r2SCAN meta-GGA run on K₂O₈V₃ (No. 1) (remark: the magnetic order is undecided) finished: magnetization M = 0.1 μB per atom
DFT (PBE) run on TaVB4 (Immm) finished: magnetization M = 0.0 μB per atom
r2SCAN meta-GGA run on CoMnN₄Si₂ (No. 4) finished: magnetization M = 0.0 μB per atom
r2SCAN+U run on Co₂Ni₂O₅Zn (No. 139) finished: magnetization M = 0.0 μB per atom
r2SCAN meta-GGA run on AsBa₂Cl (No. 62) finished: magnetization M = 0.0 μB per atom
DFT (PBE) run on LaO₃SeTi (No. 12) finished: magnetization M = 0.0 μB per atom
r2SCAN+U run on MnO₄Sn (No. 109) finished: magnetization M = 0.0 μB per atom
r2SCAN+U run on uraninite (uranium(IV) oxide) finished: magnetization M = 0.0 μB per atom